Crystal	Symmetry	Theory	RI (long-wavelength limit)	Optical permittivity ε_opt	n(589 nm)	Birefringence in the long-wavelength limit	Birefringence at a wavelength of 589 nm	Direct optical absorption onset E_onset at 1 μm⁻¹ [eV]
monoclinic Tl2TeI6	P2_1/c	r2SCAN+rVV10 shifted to the HSE06 gap	2.79	7.81	3.49	0.022	0.133	2.20
triclinic CaCu2(P2O7)2	P-1	r2SCAN shifted to the HSE06 gap	1.99	3.97	2.37	0.400	0.757	2.24